When an O atom (neighbours Zn at 1.97 Å (which has 5 O), In at 2.06 Å (5 O), In at 2.06 Å (5 O)) in low-density a-InGaZnO4 model with ρ = 5.24 g·cm⁻³ (quenched, defect-free, sample ID 2, 1 eV broadening applied, energy calibrant: measured ZnO peak) is calculated with r²SCAN with a full core hole (remark: such values missed their lab check; a learned potential made the glass), the O K-edge onset energy (σ = 0.25 Mb) is 531.11 eV, the centre of gravity of the oxygen K-edge X-ray absorption spectrum over 528–548 eV is 538.39 eV, the O K-edge NEXAFS peak position (1st of 5) is 533.5 eV, the O K-edge photoabsorption peak location (no. 2 of 5) is 534.8 eV, the energy of the 3rd of 5 absorption maxima at the oxygen K edge is 536.8 eV and the X-ray absorption peak energy Ep (O K edge, 4th of 5 peaks) is 540.5 eV. We ran r2SCAN meta-GGA on a Zn atom (bonded to 4 O; 3.76 Å from the defect) at an O vacancy (charge +2; the missing O was bonded to 1 In, 1 Ga and 2 Zn; nearest metals Zn at 2.0 Å, Zn at 2.3 Å, In at 2.6 Å, Ga at 2.6 Å and In at 3.3 Å) in non-crystalline In–Ga–Zn oxide with [In]:[Ga]:[Zn] = 3:1:2 (remark: not checked against measurements; a learned potential made the glass; without the cell's charged background, about 0.2 eV higher per unit of positive charge; with the core hole its sign may differ) and found that its initial-state Zn 1s core-level binding energy shift relative to the Zn average in the defect-free film is 0.11 eV and its initial-state Zn 1s core-level binding energy shift relative to the same atom in the defect-free structure is 0.09 eV. When Cl2 adsorbed on the clean Ir(111) surface (coverage 0.98 per nm², reacted: split into 2 × Cl (on Ir), 1 Cl-Cl bond opened) is calculated with vdW-DF2, the shortest Cl(adsorbate)-Ir(surface) bond length is 2.59 angstrom. When Mg-substituted perovskite SrTiO3 (1 Mg on Sr sites per 4 formula units) (stress-free, space group Pm) is calculated with HSE06 on r²SCAN+rVV10 geometries (remark: not checked against measurements), the calculated VBM–CBM gap is 3.9 eV.